Crystal & System & Functional & Strain energy [meV/atom] & Average in-plane normal stress (+ tensile, − compressive) [GPa] \\
\hline
w-boron monoarsenide & +2% biaxial (0001) strain at constant perpendicular cell length & DFT (PBE) & 12.13 & 6.709 \\